Calculated properties

r2SCAN gives monoclinic CaAuSe2O6 in C2/c a volume of 15.3 Å³ per atom.

r2SCAN gives orthorhombic Ir3TiZr2 in Immm (remark: metallic, and in good metals electrons carry most of the heat) a bulk over shear modulus of 2.50, a longitudinal sound speed of 4.98 km/s, a transverse sound speed of 2.55 km/s, a mean sound speed of 2.85 km/s, a Debye temperature of 329 K and a minimum lattice thermal conductivity of 0.84 W/(m K).

r2SCAN gives orthorhombic IrCa2Ge3 in Fmmm a wavelength (dip in reflectance) of 520 nm and a reflectance (dip in reflectance) of 38 %.

r2SCAN predicts that orthorhombic In2ZnCa in Cmcm (remark: metallic, and in good metals electrons carry most of the heat) has a bulk over shear modulus of 2.26, a longitudinal sound speed of 3.62 km/s, a transverse sound speed of 1.91 km/s, a mean sound speed of 2.14 km/s, a Debye temperature of 222 K and a minimum lattice thermal conductivity of 0.50 W/(m K).

r2SCAN gives Sc3Pd12Ga in P4/mmm an interband ε2 (0.5 eV) of 59, an interband ε2 (0.75 eV) of 31, an interband ε2 (1 eV) of 16, an interband ε2 (1.25 eV) of 14, an interband ε2 (1.5 eV) of 17 and an interband ε2 (2 eV) of 27.

r2SCAN gives orthorhombic Y3O4Cl in Cmcm an elastic constant (C11) of 171 GPa, an elastic constant (C12) of 69.4 GPa, an elastic constant (C13) of 67.0 GPa, an elastic constant (C22) of 197 GPa, an elastic constant (C23) of 79.9 GPa and an elastic constant (C33) of 207 GPa.

r2SCAN gives orthorhombic Gd2TeO6 in P2_12_12_1 a formation energy of -2.72 eV per atom.

r²SCAN+rVV10 gives C12H10CuN6S2 in C2/c a quadrupole coupling size (S) of 34.9 MHz and a highest NQR line (S) of 17.4 MHz.

r2SCAN gives Na2BiCrSe4 in P2/m a mean Bader basin volume (Na) of 9.9 Å³, a mean Bader basin volume (Bi) of 22.7 Å³, a mean Bader basin volume (Cr) of 11.7 Å³ and a mean Bader basin volume (Se) of 34.6 Å³.

r²SCAN+rVV10 predicts that orthorhombic RuOF2 in Pca2_1 has a hole mass (along a) of 5.5 m_e, a hole mass (along c) of 7.7 m_e and a hole mass (along b) of 37 m_e.

r2SCAN predicts that tetragonal Al4Au3MgLa2 in P-4m2 has a field gradient Vzz (La) of 8.07 ×10²¹ V/m², a field gradient's asymmetry (La) of 0.14, a quadrupole coupling size (La) of 40.2 MHz, a highest NQR line (La) of 8.59 MHz, a field gradient Vzz (Mg) of -1.29 ×10²¹ V/m² and a field gradient's asymmetry (Mg) of 0.00.

r2SCAN predicts that orthorhombic SnInLaGe in Pmmm has a width of hyperbolic range of 0.00 eV and a mean interband ε2 from 800 to 2500 nm of 41.